DFT results

Within CHGNet 0.3.0 (machine-learned potential), Ba2Sb2O5 (space group P21/c, No. 14) (+1% biaxial strain in the (001) plane) is found to have a V/N of 19.5 A^3/atom. Within DFT-PBEsol, Cs2CuSbBr6 (space group P4/mmm) is found to have a V/N of 32.3 A^3/atom. Within DFT-PBEsol, SnSiO4 (space group Cmmm) (-1.5% biaxial strain in the (010) plane) is found to have a d_max from Sn to its first coordination shell of 2.084 Å and a strain along the (010) plane normal of 0.356 %. A sheet of VSSe was studied in DFT-PBE, where its conduction band minimum below the vacuum level equals 5.56 eV.